Computed values

Q: What does r2SCAN meta-GGA give for Ba1 In2 Mg1 Rh1 (space group P4/mmm, tetragonal)?
A: The DOS at EF is 0.48 per eV per atom.